Simulation summary

Formula & Symmetry & System & Functional & Remark & Energy of substitution [eV] \\
\hline
RuNbO4 & P-421m, no. 113 & F_O (next to 1 Nb and 2 Ru), substituted fraction x = 1/16 & MS1 & doubtful: it includes the strain energy of another functional's geometry & -0.1 \\